DFT results

At the WC level, ZrRhAu (I4mm) shows an electronic DOS in a window of about ±0.2 eV centered on the Fermi energy of 0.648 states/eV per atom and a ⟨v_F⟩ of 2.963 10⁵ m/s.

According to DFT-LDA, the (100) surface plane of tetragonal SrRuIrSi₂ (#119) (6.2 Å film) has an electronic DOS in a window of about ±0.2 eV centered on the Fermi energy of 0.648 states/eV per atom.

At the SG4 level, LaRuGe3 (I4mm) shows an electronic DOS in a window of about ±0.2 eV centered on the Fermi energy of 0.393 states/eV per atom.

According to rVV10, a 2D form of monoclinic Nb₂WS₄Se₂ (#8) (2 layers) has an electronic DOS in a window of about ±0.2 eV centered on the Fermi energy of 0.705 states/eV per atom.

At the DFT (r2SCAN) level, the (110) surface plane of orthorhombic Ni₂CuAl (#47) (4.1 Å film) shows an electronic DOS in a window of about ±0.2 eV centered on the Fermi energy of 0.599 states/eV per atom.

At the DFT-LDA level, the (100) surface plane of tetragonal CaAuCuGe₂ (#119) (4.2 Å film) (remark: doubtful) shows an electronic DOS in a window of about ±0.2 eV centered on the Fermi energy of 0.431 states/eV per atom.

According to DFT (PBEsol), the (110) surface plane of tetragonal Fe₄IrAl₅ (#123) (4.1 Å film) has an electronic DOS in a window of about ±0.2 eV centered on the Fermi energy of 0.810 states/eV per atom and a largest single-site spin moment (m_max) of 2.177 Bohr magnetons.

According to MS0, rhombohedral Ta₄Mo (#166) has an electronic DOS in a window of about ±0.2 eV centered on the Fermi energy of 1.027 states/eV per atom.

According to hybrid DFT (HSE06), the (100) surface plane of tetragonal Ba₂O (#129) (12.6 Å film) has an electronic DOS in a window of about ±0.2 eV centered on the Fermi energy of 0.727 states/eV per atom.

At the r2SCAN+rVV10 level, monoclinic SrNi₂In₂ (#12) shows an electronic DOS in a window of about ±0.2 eV centered on the Fermi energy of 0.630 states/eV per atom.

According to hybrid DFT (HSE06), hexagonal NbNi₂Al (#194) has an electronic DOS in a window of about ±0.2 eV centered on the Fermi energy of 0.405 states/eV per atom.

At the DFT (r2SCAN) level, the (11-20) surface of Sc2AsSb (R-3m) (7.9 Å film) shows an electronic DOS in a window of about ±0.2 eV centered on the Fermi energy of 0.146 states/eV per atom.

According to vdW-DF-C09, the (110) surface plane of tetragonal FeCoPdNi (#99) (5.4 Å film) has an electronic DOS in a window of about ±0.2 eV centered on the Fermi energy of 1.195 states/eV per atom, a spin polarization P close to the Fermi level of -75.30 % and a largest single-site spin moment (m_max) of 3.125 Bohr magnetons.

According to SOGGA, RbKN4 (C2/m) has an electronic DOS in a window of about ±0.2 eV centered on the Fermi energy of 0.579 states/eV per atom.

At the r2SCAN+SOC level, the (110) surface plane of orthorhombic YScGe₂ (#26) (9.4 Å film) shows an electronic DOS in a window of about ±0.2 eV centered on the Fermi energy of 0.409 states/eV per atom.

According to DFT (PBEsol), the (100) surface plane of tetragonal AuIn₈ (#139) (19.6 Å film) has an electronic DOS in a window of about ±0.2 eV centered on the Fermi energy of 0.397 states/eV per atom.

At the EV93 level, rhombohedral BaSrCuGe (#160) shows an electronic DOS in a window of about ±0.2 eV centered on the Fermi energy of 0.714 states/eV per atom and a ⟨v_F⟩ of 2.972 10⁵ m/s.

At the DFT (PBEsol) level, hexagonal YScIr (#189) shows an electronic DOS in a window of about ±0.2 eV centered on the Fermi energy of 1.258 states/eV per atom, a G_VRH of 22.79 GPa, a VRH-averaged elastic modulus E of 63.74 GPa, a second-order elastic constant C11 of 138.1 GPa, a second-order elastic constant C12 of 88.65 GPa and a second-order elastic constant C13 of 92.15 GPa.

According to DFT (PBEsol), orthorhombic NpSi (#63) has an electronic DOS in a window of about ±0.2 eV centered on the Fermi energy of 1.834 states/eV per atom.

At the DFT (PBEsol) level, the (100) surface plane of orthorhombic MoRh₂ (#62) (7.1 Å film) shows an electronic DOS in a window of about ±0.2 eV centered on the Fermi energy of 1.168 states/eV per atom.

At the hybrid DFT (HSE06) level, the (11-20) surface plane of rhombohedral Hf₄C₃ (#166) (4.9 Å film) shows an electronic DOS in a window of about ±0.2 eV centered on the Fermi energy of 0.426 states/eV per atom.

At the hybrid DFT (HSE06) level, the (11-20) surface of CrTiHfN3 (P3m1) (7.7 Å film) (remark: not the ground state; doubtful: the cells may be in different spin or electronic states, so their differences needn't come from the stated change) shows an electronic DOS in a window of about ±0.2 eV centered on the Fermi energy of 0.156 states/eV per atom and a spin polarization P close to the Fermi level of -34.56 %.

According to DFT-LDA, the (110) surface plane of tetragonal Nb₅Ir₄Pd (#123) (4.0 Å film) has an electronic DOS in a window of about ±0.2 eV centered on the Fermi energy of 1.107 states/eV per atom.

According to hybrid DFT (HSE06), the (10-10) surface of HfAgZn (P-62m) (20.1 Å film) has an electronic DOS in a window of about ±0.2 eV centered on the Fermi energy of 0.547 states/eV per atom.

According to DFT (r2SCAN), a film with its surfaces parallel to the (311) planes of AuAl₂ (gold dialuminide) (about 13 Å thick, with Ga for the outermost Al) has an electronic DOS in a window of about ±0.2 eV centered on the Fermi energy of 0.421 states/eV per atom.

At the HISS level, the (10-10) surface plane of hexagonal Zr₆PdTe₂ (#189) (20.0 Å film) shows an electronic DOS in a window of about ±0.2 eV centered on the Fermi energy of 0.616 states/eV per atom.

According to GAM, the (11-20) surface plane of trigonal Ni₂AgAl₃ (#156) (8.3 Å film) has an electronic DOS in a window of about ±0.2 eV centered on the Fermi energy of 0.650 states/eV per atom.

At the hybrid DFT (HSE06) level, the (110) surface plane of tetragonal Pt₄Pd₄Bi (#139) (12.0 Å film) shows an electronic DOS in a window of about ±0.2 eV centered on the Fermi energy of 0.630 states/eV per atom.

At the HISS level, HfTi3Mn2 (P4/mmm) shows an electronic DOS in a window of about ±0.2 eV centered on the Fermi energy of 0.631 states/eV per atom.

According to hybrid DFT (HSE06), the (110) surface of MnP-type PtGe (Pnma) (4.7 Å film) has an electronic DOS in a window of about ±0.2 eV centered on the Fermi energy of 0.297 states/eV per atom.

According to DFT (r2SCAN), trigonal NiCu₃Al₆ (#156) has an electronic DOS in a window of about ±0.2 eV centered on the Fermi energy of 0.248 states/eV per atom.

According to DFT (r2SCAN), the (110) surface plane of tetragonal Ni₅Ga₄Al (#123) (4.1 Å film) has an electronic DOS in a window of about ±0.2 eV centered on the Fermi energy of 0.650 states/eV per atom.